Relaxed structures from a DFT study of Er on Al's site in Al7BN8 (Cm)

They can include metastable forms and reference structures, such as a clean host or a free molecule. Learned potentials proposed many of the starting structures, and made any amorphous part.

A periodic cell (Al104B15ErN120, charge +3, atomic moments summing to 0.7 μB), relaxed in r2SCAN with forces of up to 0.13 eV/Å left:
240
Lattice="9.7746 -9.1373 5.2844 -9.7746 -9.1373 -5.2844 4.8652 -9.1373 -10.5552" pbc="T T T"
Al -5.031 -16.579 -13.194
Al 0.064 -22.888 -13.143
N -1.753 -19.777 -12.994
N -2.997 -17.659 -12.559
N 0.833 -21.373 -12.281
N 0.676 -18.279 -12.263
N -4.336 -15.162 -12.244
N 0.966 -15.12 -12.192
Al -2.553 -15.129 -12.12
B -2.093 -18.699 -12.028
N 2.984 -21.349 -10.679
N -1.971 -12.151 -10.707
N -1.805 -18.413 -10.598
N 2.987 -15.129 -10.635
Al -0.043 -12.181 -10.584
Al 4.86 -27.386 -10.541
N 3.108 -24.359 -10.546
Al 0.135 -21.353 -10.529
Al 0.103 -18.307 -10.515
N 3.13 -18.285 -10.527
N -1.77 -15.255 -10.52
Al -4.978 -15.228 -10.517
Al 0.11 -15.227 -10.505
N 3.099 -12.149 -10.526
N 0.576 -10.694 -9.664
Al 2.451 -10.656 -9.653
N 5.4 -25.879 -9.609
Al 2.471 -22.882 -9.649
N 5.508 -22.827 -9.628
N 0.641 -19.814 -9.62
Al 2.515 -19.802 -9.627
N 5.467 -19.837 -9.628
Al -2.399 -16.764 -9.617
N 0.614 -16.771 -9.638
Al 2.5 -16.773 -9.646
N -4.273 -16.737 -9.65
N 5.463 -16.725 -9.639
N -4.306 -13.739 -9.63
Al -2.439 -13.738 -9.609
N 0.567 -13.664 -9.634
N 5.485 -13.714 -9.633
Al 2.461 -13.595 -9.571
N 5.51 -10.616 -9.61
N 8.124 -23.628 -8.205
Al 4.924 -22.787 -7.872
Al 4.905 -19.736 -7.868
Al 9.825 -16.754 -7.862
Al 4.93 -16.743 -7.858
Al 4.949 -13.688 -7.855
Al -4.85 -10.681 -7.854
Al 0.054 -10.664 -7.878
Al 4.882 -10.703 -7.885
N 3.022 -22.942 -7.806
Al 0.072 -19.822 -7.845
Al 9.808 -19.825 -7.847
N 3.02 -19.678 -7.788
N 3.021 -16.866 -7.813
Al 0.067 -16.751 -7.847
N -1.851 -16.661 -7.81
N 7.906 -16.622 -7.811
N 7.916 -13.871 -7.802
N -1.868 -13.84 -7.808
Al -4.854 -13.706 -7.842
Al 0.043 -13.717 -7.847
N 3.03 -13.555 -7.774
N -6.759 -10.813 -7.809
N 3.008 -10.755 -7.811
N -1.859 -10.566 -7.827
N 2.908 -7.436 -7.802
N 7.854 -19.92 -7.728
N 10.338 -21.392 -7.037
N 0.641 -21.329 -6.98
Al 2.47 -21.319 -6.975
N 5.708 -21.252 -6.972
N 0.809 -18.282 -7.015
B 2.428 -18.279 -6.984
N 5.517 -18.254 -6.995
N 10.559 -18.295 -7.015
Al 7.347 -18.198 -6.963
N 10.413 -15.254 -6.991
N -4.08 -15.242 -7.022
B -2.458 -15.241 -6.983
N 0.643 -15.229 -7.006
Al 2.483 -15.227 -6.985
N 5.694 -15.219 -7.022
B 7.327 -15.235 -7.004
B -7.332 -12.185 -7.011
N -4.248 -12.193 -7
Al -2.409 -12.197 -6.991
N 0.81 -12.185 -7.023
B 2.429 -12.183 -6.979
N 5.553 -12.155 -7
N -4.06 -9.152 -7.043
B -2.429 -9.182 -7.044
N 0.635 -9.15 -7.023
Al 2.456 -9.12 -6.989
N 5.454 -8.99 -7.046
Al 7.39 -12.293 -6.941
B 7.163 -20.894 -6.765
N -1.902 -9.22 -5.51
N 2.955 -18.283 -5.416
N 12.727 -18.266 -5.396
N -1.922 -15.25 -5.421
N 7.853 -15.241 -5.407
N -6.78 -12.216 -5.384
N 2.97 -12.17 -5.423
N 2.921 -6.099 -5.372
Al 0.106 -18.283 -5.254
Al 4.849 -18.268 -5.279
N 7.992 -18.276 -5.254
Al 9.867 -18.274 -5.263
Al -0.019 -15.242 -5.286
N 3.126 -15.234 -5.272
Al 5 -15.231 -5.264
Al 9.749 -15.239 -5.28
Al -4.883 -12.203 -5.276
N -1.755 -12.224 -5.28
Al 0.113 -12.206 -5.272
Al 4.868 -12.186 -5.283
N -6.557 -9.25 -5.287
Al -4.704 -9.183 -5.28
Al -0.005 -9.172 -5.311
N 3.084 -9.14 -5.255
Al 0.125 -6.095 -5.262
N 3.097 -21.334 -5.247
Al 4.949 -21.32 -5.207
N 8.027 -12.224 -5.232
Al 4.92 -9.136 -5.182
Al -2.318 -7.68 -4.578
Al 2.468 -19.83 -4.363
N 5.465 -19.769 -4.351
Al -2.407 -16.798 -4.372
N 5.492 -16.78 -4.377
Al 7.367 -16.778 -4.366
N 0.594 -16.736 -4.369
Al 2.475 -16.726 -4.388
N 10.352 -16.736 -4.368
Al 12.219 -16.707 -4.393
N -4.277 -13.704 -4.365
Al -2.395 -13.703 -4.376
N 0.605 -13.743 -4.381
Al 2.484 -13.736 -4.401
N 5.502 -13.677 -4.384
Al 7.375 -13.711 -4.356
Al -7.254 -10.681 -4.387
N -4.229 -10.712 -4.351
Al -2.353 -10.738 -4.385
N 0.589 -10.656 -4.369
N 5.5 -10.68 -4.363
Al 2.463 -10.647 -4.366
N 0.572 -7.663 -4.383
Al 2.437 -7.656 -4.353
N -4.28 -7.581 -4.364
N 0.593 -19.823 -4.347
Al 7.336 -19.723 -4.327
N 10.372 -13.755 -4.345
Al 7.379 -10.794 -4.281
N 0.561 -4.546 -4.338
Al 2.445 -4.539 -4.349
Er -7.03 -7.549 -4.08
N -1.906 -7.895 -2.763
Al -4.805 -4.686 -2.673
Al 0.068 -16.776 -2.587
Al 4.953 -16.756 -2.604
Al 9.832 -16.766 -2.59
N 3.04 -16.659 -2.569
N 3.05 -13.803 -2.6
Al 0.082 -13.722 -2.6
Al 4.955 -13.72 -2.611
Al 9.824 -13.688 -2.574
Al -4.69 -10.703 -2.575
Al 0.094 -10.726 -2.586
Al 4.942 -10.659 -2.57
Al -0.009 -7.676 -2.619
Al -3.81 -7.564 -2.568
Al 4.941 -7.637 -2.567
N -1.858 -16.899 -2.527
N 7.924 -16.89 -2.536
N -1.839 -13.631 -2.533
N 7.919 -13.578 -2.517
N -1.825 -10.936 -2.531
N 7.926 -10.81 -2.485
N 3.026 -10.543 -2.522
N 3.023 -7.762 -2.529
Al 0.089 -4.579 -2.549
N 3 -4.461 -2.513
N -1.836 -4.645 -2.437
N 0.821 -15.243 -1.766
B 2.481 -15.246 -1.794
N 5.569 -15.239 -1.771
N 0.804 -9.169 -1.75
N 0.661 -18.277 -1.697
Al 2.505 -18.283 -1.699
Al -2.388 -15.256 -1.714
Al 7.398 -15.229 -1.734
N 10.553 -15.218 -1.735
B 12.156 -15.227 -1.729
B -2.394 -12.273 -1.739
N 0.681 -12.221 -1.714
Al 2.519 -12.21 -1.709
N 5.702 -12.189 -1.744
B 7.337 -12.196 -1.705
Al -2.299 -9.366 -1.691
B 2.437 -9.167 -1.731
Al 7.374 -9.156 -1.688
N 5.532 -9.149 -1.714
N 0.598 -6.15 -1.741
Al 2.459 -6.128 -1.713
Al -2.434 -2.974 -1.691
N 0.819 -3.045 -1.719
B -2.459 -5.622 -1.437
N 3.034 -15.173 -0.356
Al 4.931 -15.193 -0.066
N 7.863 -12.185 -0.103
N 2.957 -9.162 -0.109
Al 0.117 -15.223 -0.016
N 8.028 -15.236 0.005
Al 0.01 -12.204 -0.008
Al 5.034 -12.192 0.02
Al 9.752 -12.176 0.015
Al 0.151 -9.145 0.016
Al 4.861 -9.148 0.003
N 8.006 -9.15 0.03
Al 0.026 -6.075 0.007
N 3.113 -6.113 0.007
Al 4.996 -6.109 0.021
Al 0.126 -3.028 0.029
N 3.149 -12.204 0.053
Al 2.516 -13.775 0.786
N 5.575 -13.735 0.88
Al 7.421 -13.743 0.913
Al 2.474 -10.719 0.918
N 5.47 -10.642 0.935
Al 7.363 -10.63 0.921
N 5.485 -7.654 0.916
Al 2.486 -7.596 0.907
Al 2.502 -4.622 0.908
Al 9.84 -10.644 2.717
N 7.909 -10.522 2.766
B 7.336 -9.134 3.552

A periodic cell (Al41B6ErN48, charge +2), relaxed in r2SCAN with forces of up to 0.28 eV/Å left:
96
Lattice="9.7657 0 0.0055 4.8829 -9.1373 0.0027 -0.0177 0 -10.5579" pbc="T T T"
N 8.011 -3.108 -10.544
Al 9.889 -3.1 -10.535
Al 9.823 -6.148 -10.421
Al 2.5 -1.653 -9.775
N 10.554 -7.667 -9.687
Al 12.414 -7.631 -9.703
N 8.081 -6.21 -9.685
N 5.517 -4.574 -9.657
Al 7.348 -1.587 -9.661
N 10.399 -1.512 -9.662
N 5.168 -7.696 -9.62
Al 2.508 -4.65 -9.642
N 10.416 -4.593 -9.591
N 5.474 -1.597 -9.63
Al 7.372 -4.485 -9.492
Er 7.229 -8.149 -9.1
N 8.481 -6.624 -8.227
Al 10.16 -7.427 -7.92
Al 4.977 -4.537 -7.875
Al 9.792 -1.562 -7.9
Al 4.951 -1.463 -7.861
Al 4.796 -7.548 -7.815
N 3.094 -4.681 -7.807
Al 9.783 -4.577 -7.84
N 7.897 -1.537 -7.816
N 2.985 -1.349 -7.784
N 12.729 -7.451 -7.746
N 7.871 -4.153 -7.705
Al 12.21 -9.1 -6.969
N 10.349 -9.04 -7.024
N 5.588 -6.092 -7.031
Al 7.408 -5.79 -6.987
Al 2.472 -3.118 -6.984
N 5.666 -2.975 -7.007
N 10.41 -3.028 -6.997
B 7.319 -2.93 -6.98
N 0.865 -0.016 -7.027
N 10.713 -5.971 -6.927
B 12.251 -6.023 -6.924
B 2.291 -0.454 -6.741
N 12.786 -6.079 -5.369
N 7.847 -2.986 -5.375
N 2.939 -0.08 -5.434
Al 9.755 -9.131 -5.293
N 12.862 -9.126 -5.253
Al 4.897 -6.078 -5.287
N 8.017 -6.085 -5.299
Al 9.9 -6.074 -5.251
N 3.108 -3.062 -5.268
Al 4.983 -3.029 -5.265
Al 9.743 -3.037 -5.279
Al 0.069 -0.006 -5.237
Al 7.345 -7.603 -4.474
N 5.487 -7.596 -4.39
N 10.342 -7.632 -4.361
Al 12.236 -7.631 -4.366
N 5.501 -4.581 -4.379
Al 7.371 -4.557 -4.424
Al 2.474 -4.549 -4.369
N 5.462 -1.483 -4.371
Al 7.342 -1.477 -4.35
N 10.364 -1.543 -4.363
N 10.353 -4.535 -4.338
Al 2.463 -1.627 -4.322
Al 4.914 -7.67 -2.612
Al 9.829 -7.609 -2.577
N 7.874 -7.468 -2.599
N 7.877 -4.781 -2.562
Al 9.826 -4.617 -2.566
Al 4.917 -4.55 -2.611
Al 4.934 -1.549 -2.589
Al 9.822 -1.546 -2.585
N 12.779 -7.752 -2.535
N 3.011 -4.472 -2.542
N 3.021 -1.688 -2.539
N 7.908 -1.442 -2.533
B 7.2 -6.126 -2.23
N 5.748 -6.119 -1.808
N 5.696 -0.019 -1.783
N 10.354 -6.112 -1.652
Al 12.221 -6.113 -1.702
B 2.447 -3.107 -1.745
N 5.532 -3.068 -1.736
Al 7.361 -3.084 -1.706
N 10.57 -3.078 -1.738
N 0.65 -0.018 -1.744
Al 2.486 -0.027 -1.729
B 7.318 -0.049 -1.744
N 3.005 -3.149 -0.166
N 7.842 -0.093 -0.191
N 3.235 -0.178 -0.079
Al 9.697 -0.072 -0.057
Al 5.032 -6.112 -0.001
N 12.93 -6.087 -0.025
Al 4.897 -3.086 -0.017
Al 5.093 -0.039 -0.011

A periodic cell (Al104B15ErN120, charge -2), relaxed in r2SCAN with forces of up to 0.11 eV/Å left:
240
Lattice="9.7746 -9.1373 5.2844 -9.7746 -9.1373 -5.2844 4.8652 -9.1373 -10.5552" pbc="T T T"
N -1.702 -20.119 -13.339
Al -0.056 -13.745 -13.17
Al 0.049 -22.853 -13.131
Al -4.889 -16.702 -13.094
Al 0.03 -16.72 -13.065
N -1.822 -17.019 -12.667
Al -2.313 -15.122 -12.363
N 0.868 -21.352 -12.283
N 0.631 -18.314 -12.287
N -4.207 -15.207 -12.284
N 0.839 -15.21 -12.26
B -2.562 -17.964 -11.894
N 2.994 -21.316 -10.665
N 2.977 -15.221 -10.67
Al -0.042 -18.276 -10.573
Al -4.877 -15.206 -10.57
Al -0.033 -12.17 -10.565
N -1.927 -12.11 -10.61
Al 4.831 -9.165 -10.566
N 3.09 -24.346 -10.549
Al 0.127 -21.314 -10.548
N -1.97 -18.282 -10.51
N 3.116 -18.265 -10.539
N -1.772 -15.174 -10.531
Al 0.099 -15.204 -10.53
Al 4.869 -15.225 -10.547
N 3.122 -12.178 -10.546
Al 2.482 -19.758 -9.655
Al 2.468 -16.775 -9.658
Al 2.483 -13.666 -9.652
Al 2.48 -10.689 -9.654
N 5.273 -25.931 -9.611
Al 2.485 -22.861 -9.642
N 5.504 -22.838 -9.633
N 0.598 -19.764 -9.643
N 5.481 -19.815 -9.625
N 0.582 -16.771 -9.647
N -4.29 -16.7 -9.618
N 5.479 -16.725 -9.63
Al -2.407 -16.642 -9.591
N -4.286 -13.706 -9.64
Al -2.404 -13.689 -9.648
N 0.605 -13.661 -9.635
N 5.497 -13.727 -9.634
N 0.603 -10.676 -9.638
N 5.513 -10.635 -9.645
Al 4.979 -22.823 -7.852
Al 0.067 -19.807 -7.866
Al 4.931 -19.754 -7.85
Al 0.066 -16.724 -7.863
Al 4.933 -16.748 -7.856
Al 9.826 -16.745 -7.853
Al -4.822 -13.687 -7.866
Al 0.068 -13.695 -7.862
Al 4.954 -13.686 -7.856
N -6.738 -10.839 -7.873
Al -4.826 -10.662 -7.861
Al 0.061 -10.632 -7.863
N 3.043 -22.954 -7.808
N 7.9 -19.836 -7.774
Al 9.809 -19.818 -7.848
N 3.013 -19.648 -7.806
N 3.014 -16.867 -7.811
N -1.851 -16.595 -7.771
N 7.912 -16.63 -7.795
N 7.907 -13.937 -7.78
N -1.851 -13.813 -7.793
N 3.041 -13.575 -7.825
N 3.069 -10.74 -7.829
Al 5.021 -10.649 -7.846
N -1.851 -10.506 -7.784
N 2.993 -7.47 -7.763
N 7.845 -22.461 -7.669
N 0.658 -21.316 -7
Al 2.5 -21.316 -7
N 5.657 -21.257 -6.99
N 10.393 -21.343 -7.002
B 7.316 -21.22 -6.962
N 0.801 -18.266 -7.026
B 2.438 -18.265 -7.016
N 10.568 -18.281 -7.009
N 5.519 -18.247 -6.98
Al 7.363 -18.237 -6.958
N -4.067 -15.21 -7.008
B -2.43 -15.206 -6.985
N 0.655 -15.212 -7.001
Al 2.499 -15.209 -6.994
N 5.69 -15.232 -7.018
B 7.351 -15.249 -7.026
N 10.423 -15.235 -6.996
B -7.306 -12.252 -7.041
Al 7.4 -12.27 -7.004
N -4.226 -12.176 -7.007
Al -2.386 -12.165 -6.979
N 0.821 -12.157 -7.033
N 5.551 -12.18 -6.988
B 2.469 -12.132 -7.015
N -4.047 -9.117 -7.043
B -2.428 -9.121 -7.016
N 0.651 -9.131 -6.986
Al 2.489 -9.136 -6.968
N 5.698 -9.088 -6.915
N -6.783 -12.281 -5.513
N 2.973 -12.13 -5.507
N 2.959 -18.263 -5.412
N 12.716 -18.289 -5.42
N -1.906 -15.218 -5.393
N 7.884 -15.246 -5.389
N -6.532 -9.354 -5.392
N -1.9 -9.117 -5.389
N 2.985 -6.088 -5.407
N 3.118 -21.322 -5.272
Al 0.111 -18.277 -5.273
Al 4.859 -18.253 -5.268
Al -0.007 -15.216 -5.283
N 3.132 -15.21 -5.263
Al 5.018 -15.212 -5.258
Al 9.778 -15.235 -5.271
Al -4.883 -12.185 -5.283
N -1.723 -12.189 -5.264
Al 0.147 -12.177 -5.267
Al 4.872 -12.193 -5.276
N 8.026 -12.177 -5.257
Al -4.702 -9.197 -5.287
Al -0.005 -9.125 -5.266
Al 0.092 -6.092 -5.256
Al 4.994 -21.292 -5.248
Al 9.888 -18.264 -5.246
N 8.007 -18.244 -5.232
N 3.105 -9.129 -5.233
Al 4.962 -9.13 -5.183
Al -7.23 -10.774 -4.453
N 0.602 -19.819 -4.37
Al 2.481 -19.832 -4.398
Al -2.403 -16.778 -4.374
N 0.591 -16.729 -4.376
Al 2.469 -16.705 -4.394
Al 12.295 -16.719 -4.36
N -4.267 -13.681 -4.353
Al -2.379 -13.664 -4.358
N 0.635 -13.728 -4.376
Al 2.521 -13.65 -4.44
N 5.568 -13.68 -4.401
Al 7.419 -13.688 -4.375
N 10.38 -13.725 -4.352
N -4.173 -10.715 -4.394
Al -2.334 -10.694 -4.368
N 0.615 -10.633 -4.35
N -4.363 -7.616 -4.354
Al -2.448 -7.581 -4.358
N 0.609 -7.625 -4.352
Al 2.485 -7.627 -4.354
N 0.602 -4.547 -4.365
Al 2.484 -4.542 -4.389
N 5.48 -19.744 -4.349
Al 7.362 -19.723 -4.333
N 5.476 -16.76 -4.342
Al 7.367 -16.76 -4.345
N 10.402 -16.726 -4.345
N 5.454 -10.696 -4.327
Al 7.337 -10.737 -4.313
Al 2.5 -10.639 -4.338
Er -7.181 -7.648 -4.219
N 3.213 -13.326 -2.824
Al 0.027 -16.817 -2.609
Al 9.846 -16.752 -2.572
Al 4.941 -16.71 -2.56
Al 0.134 -13.706 -2.588
Al 9.838 -13.692 -2.576
Al 4.985 -13.634 -2.627
Al -4.775 -10.72 -2.635
Al 0.088 -10.677 -2.564
Al 0.051 -7.603 -2.578
Al 4.944 -7.603 -2.559
Al 0.061 -4.59 -2.585
N 3.033 -4.47 -2.558
N -1.865 -16.891 -2.533
N 7.928 -16.863 -2.508
N 2.987 -16.688 -2.54
N -1.795 -13.601 -2.529
N 7.937 -13.589 -2.521
N -1.818 -10.795 -2.513
N 7.928 -10.784 -2.493
Al 4.921 -10.649 -2.548
N 3.013 -10.424 -2.475
N 3.037 -7.703 -2.519
N -1.863 -7.498 -2.529
N -1.843 -4.699 -2.522
N 0.795 -15.314 -1.758
N 0.814 -3.066 -1.752
Al 2.497 -18.384 -1.746
N 0.652 -18.304 -1.724
Al -2.381 -15.227 -1.721
N 5.52 -15.184 -1.725
Al 7.362 -15.211 -1.699
N 10.584 -15.218 -1.719
B 12.211 -15.238 -1.698
B -2.4 -12.19 -1.706
N 0.679 -12.19 -1.704
Al 2.527 -12.116 -1.699
N 5.752 -12.144 -1.711
B 7.337 -12.137 -1.678
Al -2.396 -9.15 -1.711
N 0.81 -9.122 -1.731
B 2.455 -9.124 -1.722
N 5.538 -9.121 -1.71
Al 7.377 -9.125 -1.699
B -2.436 -6.07 -1.706
N 0.651 -6.094 -1.713
Al 2.492 -6.088 -1.702
Al -2.411 -3.061 -1.713
B 2.32 -15.583 -1.633
N 2.967 -15.133 -0.435
N 7.882 -12.174 -0.106
N 2.976 -9.132 -0.103
Al 0.088 -15.221 0.028
Al 4.824 -15.186 0.014
N 7.989 -15.231 0.037
Al 0.035 -12.195 0.016
Al 5.003 -12.173 0.027
Al 9.768 -12.183 -0.001
Al 0.129 -9.135 0.023
Al 4.871 -9.134 0.01
N 8.011 -9.134 0.027
N 3.137 -6.11 0.022
Al 5.011 -6.084 0.031
Al 0.135 -3.05 0.015
N 3.134 -12.196 0.052
N 5.509 -13.701 0.913
Al 7.367 -13.729 0.923
Al 2.502 -10.7 0.938
N 5.495 -10.624 0.929
Al 7.371 -10.628 0.919
Al 2.495 -7.592 0.92
N 5.497 -7.635 0.921
Al 2.514 -4.616 0.916
Al 2.566 -13.771 0.988
Al 9.832 -10.678 2.694
N 7.918 -10.55 2.755
B 7.32 -9.153 3.568

A periodic cell (Al41B6ErN48, charge -2), relaxed in r2SCAN with forces of up to 0.26 eV/Å left:
96
Lattice="9.7657 0 0.0055 4.8829 -9.1373 0.0027 -0.0177 0 -10.5579" pbc="T T T"
Al 4.926 -6.079 -10.529
N 12.822 -6.05 -10.518
Al 4.797 -3.055 -10.492
N 8.038 -3.018 -10.526
Al 9.925 -3.042 -10.542
Er 7.445 -7.735 -9.583
N 5.265 -7.645 -9.622
N 10.281 -7.603 -9.619
Al 12.236 -7.567 -9.627
N 5.503 -4.576 -9.637
N 10.388 -4.579 -9.62
Al 2.537 -4.478 -9.564
Al 7.376 -4.503 -9.645
Al 2.578 -1.726 -9.578
N 5.546 -1.565 -9.618
Al 7.39 -1.56 -9.612
N 10.407 -1.494 -9.636
Al 4.86 -4.528 -7.877
Al 4.855 -1.576 -7.878
Al 9.864 -7.65 -7.767
Al 4.855 -7.576 -7.819
N 12.724 -7.563 -7.769
Al 9.867 -4.562 -7.845
N 7.937 -4.442 -7.786
N 7.957 -1.663 -7.782
Al 9.895 -1.508 -7.845
N 2.981 -4.913 -7.703
N 2.976 -1.15 -7.69
N 7.997 -7.674 -7.494
Al 2.578 -3.042 -7.198
N 5.663 -9.068 -6.981
B 12.195 -6.154 -6.952
N 5.516 -6.06 -6.992
N 10.564 -6.113 -6.968
N 5.741 -3.054 -6.999
B 7.35 -3.045 -6.995
N 10.462 -3.04 -7.01
N 5.534 -0.07 -6.972
Al 7.364 -0.063 -6.956
B 7.369 -9.04 -6.885
Al 7.362 -6.032 -6.9
N 12.742 -6.148 -5.356
N 3.135 -3.058 -5.36
N 7.884 -3.044 -5.392
N 7.852 -9.119 -5.289
Al 4.869 -6.089 -5.267
Al 5.001 -3.049 -5.276
Al 9.785 -3.047 -5.307
Al 4.865 -0.021 -5.258
Al 4.995 -9.122 -5.242
N 7.993 -6.06 -5.172
Al 9.864 -6.102 -5.234
N 8.003 -0.011 -5.225
N 5.488 -4.583 -4.351
Al 2.498 -4.548 -4.447
N 10.382 -4.545 -4.377
Al 2.484 -1.589 -4.437
Al 7.378 -1.506 -4.356
N 10.368 -1.548 -4.372
N 10.365 -7.651 -4.339
Al 12.248 -7.662 -4.333
N 5.488 -7.58 -4.328
Al 7.369 -7.571 -4.308
Al 7.361 -4.562 -4.348
N 5.504 -1.52 -4.346
Al 4.961 -7.624 -2.553
Al 9.827 -7.614 -2.562
Al 9.828 -4.576 -2.604
N 3.035 -4.482 -2.616
Al 4.943 -4.547 -2.574
N 3.028 -1.697 -2.633
Al 4.937 -1.559 -2.577
Al 9.838 -1.522 -2.593
N 12.809 -7.748 -2.493
N 7.917 -7.507 -2.474
N 7.912 -4.654 -2.539
N 7.926 -1.398 -2.517
B 2.461 -3.089 -1.814
N 10.563 -3.057 -1.779
N 5.724 -0.009 -1.762
N 5.696 -6.08 -1.719
N 10.429 -6.088 -1.74
Al 12.265 -6.07 -1.705
B 7.351 -6.034 -1.702
N 5.535 -3.047 -1.679
Al 7.378 -3.031 -1.676
Al 2.516 -0.102 -1.738
N 0.666 -0.015 -1.71
B 7.339 -0.004 -1.724
N 2.949 -3.125 -0.353
N 7.93 -5.937 -0.222
N 3.256 -0.299 -0.092
N 7.83 -0.003 -0.122
Al 9.811 -6.043 -0.011
Al 5.081 -0.07 -0.001
Al 9.725 -0.032 0.006

A periodic cell (Al41B6ErN48, charge +3, net moment 1 μB), relaxed in HSE06 with forces of up to 0.19 eV/Å left:
96
Lattice="9.7657 0 0.0055 4.8829 -9.1373 0.0027 -0.0177 0 -10.5579" pbc="T T T"
N 8.038 -3.057 -10.51
Al 9.918 -3.032 -10.543
Al 12.284 -7.648 -9.895
Al 7.382 -4.618 -9.769
N 5.387 -7.599 -9.653
N 10.321 -7.548 -9.677
Al 2.513 -4.602 -9.661
N 10.436 -4.569 -9.668
Al 7.37 -1.57 -9.677
Al 2.49 -1.521 -9.683
N 5.496 -4.524 -9.627
N 5.514 -1.539 -9.622
N 10.375 -1.468 -9.613
Er 7.595 -7.519 -9.384
N 8.107 -5.365 -8.206
N 12.623 -7.796 -8.059
Al 4.659 -7.465 -7.979
Al 10.743 -7.489 -7.883
Al 9.805 -4.661 -7.945
Al 4.983 -4.505 -7.858
Al 9.788 -1.574 -7.883
Al 5.01 -1.468 -7.872
N 3.059 -4.65 -7.73
N 7.879 -1.731 -7.741
N 3.099 -1.45 -7.716
N 6.763 -8.465 -7.248
N 5.47 -8.958 -7.076
N 10.404 -9.07 -6.992
N 5.4 -6.063 -7.002
N 10.366 -3.078 -7.041
N 5.745 -2.976 -6.959
Al 7.399 -0.089 -6.968
Al 7.196 -6.107 -6.877
N 10.734 -5.931 -6.913
Al 2.448 -3.054 -6.946
B 7.204 -2.671 -6.754
B 12.177 -5.622 -6.717
B 2.783 -0.374 -6.741
N 12.747 -5.996 -5.36
N 7.842 -2.994 -5.429
N 7.996 -6.108 -5.276
Al 9.757 -3.02 -5.299
N 3.076 -0.114 -5.324
Al 4.944 -9.105 -5.194
Al 9.854 -9.125 -5.232
N 12.865 -9.111 -5.249
Al 4.86 -6.056 -5.244
Al 9.871 -6.062 -5.236
N 3.1 -3.04 -5.24
Al 4.968 -3.028 -5.208
N 5.51 -7.574 -4.385
N 10.382 -7.601 -4.368
N 5.499 -4.568 -4.368
Al 7.362 -4.577 -4.377
N 10.354 -4.502 -4.368
N 10.38 -1.52 -4.382
Al 7.387 -7.602 -4.349
Al 12.245 -7.601 -4.349
Al 2.465 -4.478 -4.283
Al 2.491 -1.602 -4.275
N 5.519 -1.498 -4.339
Al 7.378 -1.459 -4.3
Al 4.979 -7.604 -2.582
Al 9.856 -7.59 -2.581
N 7.944 -7.5 -2.565
N 7.929 -4.65 -2.6
Al 4.98 -4.529 -2.576
Al 9.832 -4.546 -2.589
Al 4.963 -1.527 -2.557
Al 9.863 -1.495 -2.568
N 12.832 -7.724 -2.546
N 3.061 -4.395 -2.502
N 3.048 -1.671 -2.494
N 7.951 -1.391 -2.524
N 10.627 -9.128 -1.764
N 5.725 -6.065 -1.784
B 7.368 -6.058 -1.801
N 10.463 -6.064 -1.774
B 7.367 -0.036 -1.762
N 5.576 -9.118 -1.728
Al 7.413 -9.129 -1.699
Al 12.293 -6.058 -1.742
B 2.478 -3.036 -1.715
N 5.575 -3.028 -1.702
Al 7.413 -3.044 -1.704
N 10.615 -3.025 -1.737
N 7.906 -5.995 -0.375
N 7.874 -0.067 -0.23
Al 9.797 -6.011 -0.077
N 3.005 -3.056 -0.102
Al 4.899 -9.114 -0.023
Al 5.03 -6.064 -0.031
N 12.917 -6.068 -0.013
Al 4.898 -3.031 -0.002
N 3.218 -0.103 -0.012
Al 5.062 -0.021 -0.019
